{"formula": "C at the Σ13 (431)[1̄11] symmetric tilt grain boundary in bcc Mo", "case": "segregation site: most compressed Mo, boundary area per solute atom = 1.01 nm²", "xc": "r²SCAN", "remark": "this method missed its lab check", "segregation energy relative to an interstitial site in bulk Mo (negative = favorable segregation) [eV]": -0.30}